{"compound": "ScSb3Se2Te4", "space_group": "Pm", "system": "sheet, 2 layers", "method": "PBE+D3(BJ)", "cleavage energy [J/m2]": 0.5}